First-principles data

We ran r2SCAN meta-GGA on Ga$_2$Al (space group P4/mmm) and found that its atomic volume is 17.8 Å3/atom.

We ran r2SCAN+rVV10 on AlCrTe$_4$ (space group P2/m) and found that its atomic volume is 27.1 Å3/atom.

When C$_{10}$H$_{10}$O$_6$ (space group P$\bar{1}$) is calculated with r2SCAN+rVV10, the atomic volume is 8.6 Å3/atom.

We ran r2SCAN+rVV10 on La$_6$Co$_2$Pt (space group P$\bar{3}$1m) and found that its atomic volume is 32.2 Å3/atom.

When Y$_3$AsSe$_6$ (space group Cmc2$_1$) is calculated with r2SCAN+rVV10, the atomic volume is 26.1 Å3/atom.

We ran r2SCAN+rVV10 on In$_2$ZrBr$_2$Cl$_4$ (space group C2/m) and found that its atomic volume is 28.8 Å3/atom.

When Mg$_2$AgAu$_5$ (space group Pbam) is calculated with r2SCAN meta-GGA, the atomic volume is 17.3 Å3/atom.

When CdGa$_2$TeO$_6$ (space group C2/c) is calculated with r2SCAN meta-GGA, the atomic volume is 13.1 Å3/atom.

When La6Ag2Al (space group Immm) is calculated with r2SCAN meta-GGA, the atomic volume is 31.6 Å3/atom.

When Na$_3$Ho$_2$ScSe$_6$ (space group C2/m) is calculated with r2SCAN+rVV10, the atomic volume is 24.1 Å3/atom.

When ScRh$_2$Si (space group I4/mmm) is calculated with r2SCAN meta-GGA, the atomic volume is 14.3 Å3/atom.

When Y$_4$CoPt$_3$ (space group Pmm2) is calculated with r2SCAN meta-GGA, the atomic volume is 22.1 Å3/atom.

We ran r2SCAN meta-GGA on KAg$_2$F$_4$ (space group C2/c) and found that its atomic volume is 16.3 Å3/atom.

When Ca$_4$AgO$_5$ (space group I4/m) is calculated with r2SCAN meta-GGA, the atomic volume is 13.5 Å3/atom.

When FrCmTe$_2$ (space group P6$_3$/mmc) is calculated with r2SCAN+rVV10, the atomic volume is 41.0 Å3/atom.

We ran r2SCAN+rVV10 on Rb$_2$NaTlCl$_6$ (space group P2$_1$/c) and found that its atomic volume is 28.3 Å3/atom.

When NiRh$_6$Zn (space group C2/m) is calculated with r2SCAN meta-GGA, the atomic volume is 13.3 Å3/atom.

When MgCoMn$_3$O$_8$ (space group R$\bar{3}$m) is calculated with r2SCAN+U, the atomic volume is 11.0 Å3/atom.

When K$_5$H$_4$Br (space group R$\bar{3}$m) is calculated with r2SCAN+rVV10, the atomic volume is 24.9 Å3/atom.

We ran r2SCAN meta-GGA on Sr$_4$Pd$_2$Au (space group Cm) and found that its atomic volume is 31.9 Å3/atom.

We ran r2SCAN meta-GGA on Ba$_2$Ir$_4$GaGe$_4$ (space group Cmcm) and found that its atomic volume is 20.5 Å3/atom.

We ran r2SCAN+rVV10 on CeAg₂Br₈ (cerium silver bromide) (space group C2/m) and found that its atomic volume is 33.4 Å3/atom.

We ran r2SCAN meta-GGA on Mn3TiS6 (space group R3) and found that its atomic volume is 18.3 Å3/atom.

We ran r2SCAN+U on NaNiCo$_2$F$_8$ (space group Cmmm) and found that its atomic volume is 11.7 Å3/atom.